DFT results

Task: estimate the GGA-PBEsol result for a single Pb atom on pristine α-Al2O3(0001) (remark: the same calculation in r2SCAN+rVV10 missed its lab check on barriers).
Answer: hopping diffusion barrier in the easiest direction 0.283 eV